A substitutional Ta impurity at the Mg site in pyrite-type MgO$_2$ (on 1 of 8 sublattice sites) was studied in LAK (remark: doubtful: it includes the strain energy of another functional's geometry), where its substitution energy E$_{sub}$ equals -1.75 eV.
Nb substituting for Mo in MoOCl3 [P21/c] (1 in 8) was studied in DFT-HSE06, where its calculated largest energy gap near the Fermi level equals 2.597 eV, its calculated HOMO-LUMO energy gap ΔE$_{HL}$ equals 2.597 eV, its total magnetization of the cell equals 7 Bohr magnetons and its highest spin moment of any atom equals 0.470 Bohr magnetons.
ZrPd6In [P4/mmm] was studied in HSE12, where its average DOS within approximately ±0.4 eV of the Fermi level equals 0.157 states/eV per atom.
A sheet of ZrMoTe4 [Cm] (1 layer) was studied in DFT-HSE06 (remark: doubtful: it includes the strain energy of another functional's geometry), where its ΔE$_f$ equals -0.54 eV per atom.
NpAsS [P4/nmm] was studied in DFT (LDA), where its magnetic moment equals 1.17 μB/atom.
A neutral Li interstitial defect in ordered In$_{0.25}$Ga$_{0.75}$P$_{0.5}$As$_{0.5}$ [Amm2] (periodic cell with 32 atoms) was studied in DFT-r2SCAN, where its max. displacement of host atoms equals 0.092 angstrom.
Within DFT-r2SCAN, ordered Ba$_{0.5}$Sr$_{0.5}$TaNO$_2$ [Cm] is found to have an average distance d$_{avg}$ from Sr to the 12 nearest atoms of 2.885 angstrom and an average distance d$_{avg}$ from Ba to the 12 nearest atoms of 2.886 angstrom.
Within DFT-r2SCAN, neutral antisite Au on the Ge sublattice (4-fold site) in Ba$_2$Au$_5$Ge$_3$ [P$\bar{4}$m2] (30-atom supercell, referenced to the pure elements) is found to have an energy of formation of -0.37 eV.
Within MS1, a (010)-oriented surface of ordered PbSnSe$_{0.5}$Te$_{1.5}$ [C2/m] (11.1 Å slab) is found to have an E$_{vac}$ − E$_{VBM}$ of 4.35 eV.
Rb$_2$KRhCl$_6$ [P$\bar{3}$m1] was studied in HLE16, where its calculated largest energy gap near the Fermi level equals 1.853 eV and its calculated HOMO-LUMO energy gap ΔE$_{HL}$ equals 1.853 eV.
Within DFT-PBEsol, a (100)-oriented surface of LaPtAuAl$_2$ [P4/nmm] (4.4 Å slab) is found to have a workfunction of 3.34 eV.
Within HSE12s+SOC, the (110) surface of fluorite-type PtSn2 [Fm-3m] (9.1 Å film) is found to have a calculated band gap of 0.00 eV.